1. anatase TiO₂ [I4₁/amd], chromium-for-titanium substitution, lowest-energy configuration for each charge state: HSE06 hybrid DFT (remark: an unsure charge correction; the supercell may bias an open shell's anisotropy; not checked against measurements) change in defect formation energy at +1.5% volumetric strain under hydrostatic deformation, charge state -1, Fermi level at the VBM 3 meV, formation enthalpy change of the defect in charge state -1 with +2% equibiaxial strain in the (001) plane, Fermi energy at the valence-band edge -161 meV, change in defect formation energy at +1% strain under uniaxial stress along [100] for charge state -1, most favorable orientation, Fermi level at the VBM -32 meV